First-principles data

LDA gives SrMg2Bi2 (P-3m1, no. 164) a ΔH_f of -0.67 eV/atom.

BEEF-vdW gives C11b molybdenum digermanide a ΔH_f of -0.10 eV/atom.

MS2 predicts that Sn4PbSi3 (R3m, no. 160) has a ΔH_f of 0.28 eV/atom.

PBEsol gives ZrCuSn (P-6m2) a ΔH_f of -0.42 eV/atom.

HSE06+D3(BJ) gives GaSeF (C2/m, no. 12) a ΔH_f of -1.51 eV/atom.

r2SCAN predicts that SrSb3 (C2/m) has a ΔH_f of -0.54 eV/atom.

vdW-DF-C09 gives Hf2PtS3Se3 (P3m1, no. 156) (remark: doubtful: it includes the strain energy of another functional's geometry) a ΔH_f of -1.21 eV/atom.

AM05 gives BaCuBi (P-6m2) a ΔH_f of -0.48 eV/atom.

PBEsol predicts that BaAgCuAs2 (I-4m2) has a ΔH_f of -0.49 eV/atom.

r2SCAN+D3(BJ)-ATM gives Cs2NbO3F (I4mm) (remark: doubtful: it includes the strain energy of another functional's geometry) a ΔH_f of -2.77 eV/atom.

PBEsol gives BaSrC2O6 (Pm) a ΔH_f of -2.35 eV/atom.

r2SCAN gives Na2Ag2SeTe (P-6m2) a ΔH_f of -0.65 eV/atom.

AM05 gives Zr3NiAgCuAl3 (P-6, no. 174) (remark: doubtful: it includes the strain energy of another functional's geometry) a ΔH_f of -0.47 eV/atom.

When Fe2B (I4/mcm) is measured, the formation enthalpy is -71 kJ/mol. r2SCAN+rVV10 predicts that Fe2B (C2/m) has a ΔH_f of -0.22 eV/atom.

SCAN+rVV10 predicts that Pb2CdI6 (P-31m, no. 162) has a ΔH_f of -0.89 eV/atom.

MACE-MPA-0 (machine-learned potential) gives ordered Mg0.75Cd0.125Zn0.125Te (P4/mmm, no. 123) a ΔH_f of -0.67 eV/atom.

PET-MAD-S 1.6+D3(BJ) (machine-learned potential) gives Na3SbS4 (I-43m) a ΔH_f of -1.03 eV/atom.

r2SCAN gives Y3ZnAl3Si2 (P-62m) a ΔH_f of -0.65 eV/atom.

MS1 predicts that CaIn3 (Pm-3m, no. 221) has a ΔH_f of -0.38 eV/atom.

optB88-vdW gives LuScAs2O8 (I-4, no. 82) a ΔH_f of -2.52 eV/atom.

r2SCAN+D3(BJ)-ATM predicts that barium bismuth oxyborate (C2/m, no. 12) has a ΔH_f of -2.41 eV/atom.

r2SCAN+D3(BJ) gives ZrSnPtSe6 (Cm, no. 8) a ΔH_f of -0.79 eV/atom.

PBEsol predicts that ordered Mg0.5Cd0.25Zn0.25Se (P-4m2, no. 115) has a ΔH_f of -0.90 eV/atom.

Experimentally, NbC (cubic, Fm-3m) has a formation enthalpy of -138.1 kJ/mol, or -0.7157 eV/atom (298 K). r2SCAN gives niobium monocarbide (Cmcm, no. 63) a ΔH_f of -0.33 eV/atom.

PET-MAD-S 1.6 (machine-learned potential) gives Zn3SeTe2 (P63mc, no. 186) a ΔH_f of -0.66 eV/atom.

r2SCAN gives Ni6Ga4AlTl (I4/mmm) a ΔH_f of -0.25 eV/atom.

BEEF-vdW predicts that Au2CdSiSeTe3 (Cm, no. 8) has a ΔH_f of -0.12 eV/atom.

LDA gives Cu2HgTiSe2Te2 (Fmm2, no. 42) a ΔH_f of -0.32 eV/atom.

r2SCAN predicts that BaLaAuTe3 (P21/m, no. 11) (remark: doubtful: this method may have relaxed the cell to another structure than the given one) has a ΔH_f of -1.52 eV/atom.

PET-MAD-S 1.6 (machine-learned potential) predicts that Al3Ga2As5 (Imm2) has a ΔH_f of -0.55 eV/atom.

SOGGA predicts that HfV2O (Cmmm, no. 65) (remark: doubtful: it includes the strain energy of another functional's geometry) has a ΔH_f of -1.12 eV/atom.

LDA predicts that ordered W1.5Mo1.5AlC2 (P3m1, no. 156) (remark: doubtful: it includes the strain energy of another functional's geometry) has a ΔH_f of -0.02 eV/atom.